- Ag3 Cu3 Ti4 [Amm2]: DFT-LDA (remark: not the ground state) average DOS within approximately ±0.4 eV of the Fermi level 1.056 states/eV per atom, spin polarisation near the Fermi level 0.89 %, largest atomic spin magnetic moment 0.167 μB
- BaCu3S3 [R-3], Cl substituting for S, 1 in 12: DFT (PBEsol) (remark: doubtful: the average over energy may be far from the value at the Fermi level itself, and can even change the other way) average DOS within approximately ±0.4 eV of the Fermi level 0.492 states/eV per atom
- O1 Zr4 [R-3]: r2SCAN+SOC average DOS within approximately ±0.4 eV of the Fermi level 0.612 states/eV per atom
- C1 N2 Ta3 [P-6m2], sulfur at the nitrogen position (SN) (site 1 of 2), 1/16 substitution: hybrid DFT (HSE06) average DOS within approximately ±0.4 eV of the Fermi level 0.255 states/eV per atom
- Ag1 Zr2 [I4/mmm], indium at the silver position (InAg), doped with 11.1% indium: DFT (PBEsol) average DOS within approximately ±0.4 eV of the Fermi level 0.836 states/eV per atom
- Ba3 O6 Ti2 [I4/mmm], neutral barium vacancy (VBa) (9-fold site), 44-atom supercell: DFT (r2SCAN) average DOS within approximately ±0.4 eV of the Fermi level 0.331 states/eV per atom
- Cr1 Nb2 [I4/mmm], neutral chromium vacancy (VCr), 27-atom supercell: hybrid DFT (HSE06) average DOS within approximately ±0.4 eV of the Fermi level 0.702 states/eV per atom
- Rh6 Ta1 V1 [P4/mmm]: r2SCAN+D3(BJ)-ATM average DOS within approximately ±0.4 eV of the Fermi level 0.593 states/eV per atom
- Co1 V8 [I4/mmm], neutral cobalt-on-vanadium antisite defect (Co_V) (next to 1 Co and 13 V), 27-atom supercell: DFT (r2SCAN) average DOS within approximately ±0.4 eV of the Fermi level 1.040 states/eV per atom
- Au1 Mg6 Pt5 [P2/m], neutral platinum vacancy (VPt) (next to 8 Mg and 4 Pt), 24-atom supercell: r2SCAN+rVV10 average DOS within approximately ±0.4 eV of the Fermi level 0.265 states/eV per atom
- Ti2AlN MAX phase: hybrid DFT (HSE06) average DOS within approximately ±0.4 eV of the Fermi level 0.329 states/eV per atom
- Bi1 La3 O1 [R-3m], germanium at the bismuth position (GeBi), 1/7 substitution: DFT (r2SCAN) average DOS within approximately ±0.4 eV of the Fermi level 0.993 states/eV per atom
- B1 La2 Pd1 Pt6 [R-3m], yttrium at the lanthanum position (YLa), 1/8 substitution: r2SCAN+SOC average DOS within approximately ±0.4 eV of the Fermi level 0.516 states/eV per atom
- Al2 Cu3 Ni1 [P3m1], zinc at the aluminum position (ZnAl) (site 1 of 4), doped with 25% zinc: BLYP+SOC (remark: doubtful: the cells may be in different spin or electronic states, so their differences needn't come from the stated change) average DOS within approximately ±0.4 eV of the Fermi level 0.488 states/eV per atom, total magnetic moment per cell 0.076 μB
- In1 Pd6 Sb1 [P-6m2], neutral interstitial nitrogen (N_i), 24-atom supercell: OFR2 average DOS within approximately ±0.4 eV of the Fermi level 0.441 states/eV per atom
- La4 Mg3 [Cmmm], aluminum at the magnesium position (AlMg), 1/12 substitution: r2SCAN+SOC average DOS within approximately ±0.4 eV of the Fermi level 1.263 states/eV per atom